First-principles data

[DFT-PBE] ordered Mg0.5Cd0.5S (R3m, no. 160), +2% (0001) biaxial strain: hole effective mass (harmonic mean over directions) = 0.456 m_0, total energy per atom referenced to zero strain = 5.766 meV atom⁻¹, direction-averaged in-plane stress σip (positive for tension) = 1.918 GPa